Simulation summary

At the GGA-PBEsol level, trigonal Cl6NaSbSr [P312, #149] (on the lattice of NaCaSbCl6) shows a stiffness matrix element C13 of 18.06 GPa, a stiffness matrix element C33 of 25.33 GPa, a stiffness matrix element C44 of 8.85 GPa, a Voigt-Reuss-Hill Poisson ratio ν_VRH of 0.362, a speed of sound (longitudinal, polycrystalline) of 3.368 km s⁻¹ and a transverse acoustic velocity v_T in polycrystalline form of 1.565 km s⁻¹. According to GGA-PBEsol, AgHfNbC [P2/m] has an electronic density of states near the Fermi level (within about 0.2 eV) of 0.355 states/eV per atom, a Hill shear modulus of 88.75 GPa, a VRH-averaged elastic modulus E of 223.9 GPa, a Voigt-Reuss-Hill Poisson ratio ν_VRH of 0.261, a speed of sound (longitudinal, polycrystalline) of 5.118 km s⁻¹ and a transverse acoustic velocity v_T in polycrystalline form of 2.910 km s⁻¹.